the gas-phase abstraction Rh(EtCp)(CO)2 + H → Rh(cyclo[C(CH2CH2)CHCHCHCH])(CO)2 + H2
functional: PW6B95-D3(BJ)//ωB97X-D3(BJ)
remark: the same calculation in ωB97M-V missed its lab check on activation energies
activation enthalpy at 298 K relative to the separated reactants on the doublet surface: 32.3 kJ mol⁻¹

gas-phase silylation Ti(N(CH3)2)2Cl2 + Si2H6 → Ti(N(CH3)2)(SiH3)Cl2 + SiH3N(CH3)2
functional: PBE0-D3(BJ)//ωB97X-D3(BJ)
remark: not checked against measurements
298 K activation enthalpy for the singlet channel measured from the separated-reactant asymptote: 92.0 kJ mol⁻¹

gas-phase Ir(hfac)(CO) + H₂O oxidative addition yielding IrH(hfac)(OH)(CO), hfac: hexafluoroacetylacetonate
functional: ωB97M-V//ωB97X-D3(BJ)
remark: this method missed its lab check on activation energies
298 K activation enthalpy for the singlet channel measured from the separated-reactant asymptote: -47.8 kJ mol⁻¹

gas-phase reaction Si(CH₃)₂(OH)₂ + H₂O → Si(CH₃)(OH)₃ + CH₄
functional: PW6B95-D3(BJ)//ωB97X-D3(BJ)
remark: the same calculation in ωB97M-V missed its lab check on activation energies
298 K activation enthalpy for the singlet channel measured from the separated-reactant asymptote: 162.5 kJ mol⁻¹

the gas-phase oxidative addition Ru(CO)3 + HF → RuHF(CO)3
functional: CCSD(T)//ωB97X-D3(BJ)
remark: the same calculation in ωB97M-V missed its lab check on activation energies; its basis overbinds saddles with such heavy atoms, so the barrier is probably too low
298 K activation enthalpy for the singlet channel measured from the separated-reactant asymptote: -9.5 kJ mol⁻¹

gas-phase ligand-exchange reaction SiH₃N(CH₃)₂ + SiCl(CH₃)₃ → SiH₂ClN(CH₃)₂ + SiH(CH₃)₃
functional: PW6B95-D3(BJ)//ωB97X-D3(BJ)
remark: not checked against measurements
298 K activation enthalpy for the singlet channel measured from the separated-reactant asymptote: 147.9 kJ mol⁻¹

gas-phase reaction Ga(CH₃)₃ + CH₃CH₂OH → Ga(CH₃CH₂O)(CH₃)₂ + CH₄
functional: ωB97M-V//ωB97X-D3(BJ)
remark: this method missed its lab check on activation energies
298 K activation enthalpy for the singlet channel measured from the separated-reactant asymptote: 30.2 kJ mol⁻¹

gas-phase protolysis WH2Cp2 + HBr → WHCp2Br + H2
functional: PBE0-D3(BJ)//ωB97X-D3(BJ)
remark: the same calculation in ωB97M-V missed its lab check on activation energies
298 K activation enthalpy for the singlet channel measured from the separated-reactant asymptote: 89.9 kJ mol⁻¹

gas-phase reaction Hf(OH)Cl₃ + H₂O → Hf(OH)₂Cl₂ + HCl
functional: PW6B95-D3(BJ)//ωB97X-D3(BJ)
remark: the same calculation in ωB97M-V missed its lab check on activation energies; the saddle lies below the separated products
298 K activation enthalpy for the singlet channel measured from the separated-reactant asymptote: 19.7 kJ mol⁻¹

the gas-phase silylation NbI5 + SiHCl3 → Nb(SiCl3)I4 + HI
functional: r2SCAN-D4//ωB97X-D3(BJ)
remark: not checked against measurements
298 K activation enthalpy for the singlet channel measured from the separated-reactant asymptote: 103.6 kJ mol⁻¹

the gas-phase protolysis W(CH3)6 + N2H4 → W(NH2NH)(CH3)5 + CH4
functional: PW6B95-D3(BJ)//ωB97X-D3(BJ)
remark: the same calculation in ωB97M-V missed its lab check on activation energies
298 K activation enthalpy for the singlet channel measured from the separated-reactant asymptote: 51.3 kJ mol⁻¹

gas-phase reaction TiF₄ + HBr → TiBrF₃ + HF
functional: PW6B95-D3(BJ)//ωB97X-D3(BJ)
remark: the same calculation in ωB97M-V missed its lab check on activation energies
298 K activation enthalpy for the singlet channel measured from the separated-reactant asymptote: 52.1 kJ mol⁻¹

bimolecular oxidative-addition reaction between Pt(CH₂CHCH₂)₂(g) and SiH₄(g) producing PtH(CH₂CHCH₂)₂(SiH₃)(g)
functional: PW6B95-D3(BJ)//ωB97X-D3(BJ)
remark: the same calculation in ωB97M-V missed its lab check on activation energies
298 K activation enthalpy for the singlet channel measured from the separated-reactant asymptote: 34.8 kJ mol⁻¹

the gas-phase ligand exchange SiH2I2 + Ga(CH3)3 → SiHI2CH3 + GaH(CH3)2
functional: ωB97M-V//ωB97X-D3(BJ)
remark: not checked against measurements
298 K activation enthalpy for the singlet channel measured from the separated-reactant asymptote: 83.5 kJ mol⁻¹

gas-phase protolysis Mo((CH3)3CN)2(N(CH3)2)2 + CH3CH(CH3)OH → Mo(CH3CH(CH3)O)((CH3)3CN)2(N(CH3)2) + HN(CH3)2
functional: PBE0-D3(BJ)//ωB97X-D3(BJ)
remark: the same calculation in ωB97M-V missed its lab check on activation energies
298 K activation enthalpy for the singlet channel measured from the separated-reactant asymptote: 1.5 kJ mol⁻¹

gas-phase ligand-exchange reaction SiCl(CH₃)₃ + GeH₄ → SiHCl(CH₃)₂ + GeH₃CH₃
functional: PW6B95-D3(BJ)//ωB97X-D3(BJ)
remark: not checked against measurements
298 K activation enthalpy for the singlet channel measured from the separated-reactant asymptote: 301.7 kJ mol⁻¹

gas-phase protolysis WH(CH3O)Cp2 + CH3OH → W(CH3O)2Cp2 + H2
functional: PW6B95-D3(BJ)//ωB97X-D3(BJ)
remark: the same calculation in ωB97M-V missed its lab check on activation energies
298 K activation enthalpy for the singlet channel measured from the separated-reactant asymptote: 214.4 kJ mol⁻¹

gas-phase reaction BH₂CH₃ + H₂ → BH₃ + CH₄
functional: PBE0-D3(BJ)//ωB97X-D3(BJ)
remark: the same calculation in ωB97M-V missed its lab check on activation energies
298 K activation enthalpy for the singlet channel measured from the separated-reactant asymptote: 51.4 kJ mol⁻¹

protolysis of Nb(N(CH₃)₂)5 by CH₃OH in the gas phase, giving Nb(N(CH₃)₂)4(CH₃O) and HN(CH₃)₂
functional: ωB97M-V//ωB97X-D3(BJ)
remark: this method missed its lab check on activation energies
298 K activation enthalpy for the singlet channel measured from the separated-reactant asymptote: -13.8 kJ mol⁻¹

the gas-phase oxygen transfer Rh(hfac)(CO) + N2O → RhO(hfac)(CO) + N2, hfac: hexafluoroacetylacetonate
functional: ωB97M-V//ωB97X-D3(BJ)
remark: this method missed its lab check on activation energies; a far lower saddle may exist
298 K activation enthalpy for the singlet channel measured from the separated-reactant asymptote: 54.3 kJ mol⁻¹

gas-phase reaction TaBr₃I₂ + HI → TaBr₂I₃ + HBr
functional: CCSD(T)//ωB97X-D3(BJ)
remark: the same calculation in ωB97M-V missed its lab check on activation energies; its basis overbinds saddles with such heavy atoms, so the barrier is probably too low
298 K activation enthalpy for the singlet channel measured from the separated-reactant asymptote: 13.7 kJ mol⁻¹

gas-phase ligand exchange InF3 + Si(CH3)3(N(CH3)2) → In(N(CH3)2)F2 + SiF(CH3)3
functional: r2SCAN-D4//ωB97X-D3(BJ)
remark: not checked against measurements
298 K activation enthalpy for the singlet channel measured from the separated-reactant asymptote: -67.0 kJ mol⁻¹

gas-phase reaction AlCl₃ + HBr → AlBrCl₂ + HCl
functional: PW6B95-D3(BJ)//ωB97X-D3(BJ)
remark: the same calculation in ωB97M-V missed its lab check on activation energies; the saddle lies below the separated products
298 K activation enthalpy for the singlet channel measured from the separated-reactant asymptote: -17.1 kJ mol⁻¹

the gas-phase ligand exchange Ni(CH2CHCH2)Cp + SiH2I2 → NiCpI + SiH2ICH2CHCH2
functional: r2SCAN-D4//ωB97X-D3(BJ)
remark: not checked against measurements
transition-state enthalpy relative to the separated reactants at 298 K for the triplet pathway: 106.9 kJ mol⁻¹

the gas-phase abstraction Rh(EtCp)(chd) + Br → Rh(cyclo[C(CHCH3)CHCHCHCH])(chd) + HBr, chd: 1,3-cyclohexadiene
functional: PW6B95-D3(BJ)//ωB97X-D3(BJ)
remark: the same calculation in ωB97M-V missed its lab check on activation energies; the saddle lies below the separated products
activation enthalpy at 298 K relative to the separated reactants on the doublet surface: -32.3 kJ mol⁻¹

gas-phase reaction Hf(CH₃O)₄ + CH₃SH → Hf(CH₃O)₃(CH₃S) + CH₃OH
functional: PW6B95-D3(BJ)//ωB97X-D3(BJ)
remark: the same calculation in ωB97M-V missed its lab check on activation energies; the saddle lies below the separated products
298 K activation enthalpy for the singlet channel measured from the separated-reactant asymptote: 17.5 kJ mol⁻¹

the gas-phase silylation Ni(CH2CHCH2)Cp + Si2Cl6 → Ni(SiCl3)Cp + SiCl3CH2CHCH2
functional: r2SCAN-D4//ωB97X-D3(BJ)
remark: not checked against measurements; a far lower saddle may exist
transition-state enthalpy relative to the separated reactants at 298 K for the triplet pathway: 132.9 kJ mol⁻¹

bimolecular oxidative-addition reaction between RhH(PF₃)₃(g) and SiH₂Cl₂(g) producing RhH(SiH₂Cl)Cl(PF₃)₃(g)
functional: PW6B95-D3(BJ)//ωB97X-D3(BJ)
remark: the same calculation in ωB97M-V missed its lab check on activation energies
298 K activation enthalpy for the singlet channel measured from the separated-reactant asymptote: 22.4 kJ mol⁻¹

gas-phase ligand-exchange reaction NiCl₂ + SiH(CH₃)₃ → NiHCl + SiCl(CH₃)₃
functional: r2SCAN-D4//ωB97X-D3(BJ)
remark: not checked against measurements; the saddle lies below the separated products
transition-state enthalpy relative to the separated reactants at 298 K for the triplet pathway: 22.3 kJ mol⁻¹

gas-phase reaction MoCp2 + SiH3NHSiH3 → MoH(N(SiH3)2)Cp2, second reactant: a molecular model of an imide bridge; surface modeled: silicon nitride
functional: r2SCAN-D4//ωB97X-D3(BJ)
remark: not checked against measurements
transition-state enthalpy relative to the separated reactants at 298 K for the triplet pathway: 99.3 kJ mol⁻¹

gas-phase ligand-exchange reaction WH(CH₃)₅ + SiH₄ → WH₂(CH₃)₄ + SiH₃CH₃
functional: r2SCAN-D4//ωB97X-D3(BJ)
remark: not checked against measurements
298 K activation enthalpy for the singlet channel measured from the separated-reactant asymptote: 29.1 kJ mol⁻¹

gas-phase protolysis ScCp2Cl + HCOOH → Sc(HCOO)CpCl + CpH
functional: PW6B95-D3(BJ)//ωB97X-D3(BJ)
remark: the same calculation in ωB97M-V missed its lab check on activation energies
298 K activation enthalpy for the singlet channel measured from the separated-reactant asymptote: -16.2 kJ mol⁻¹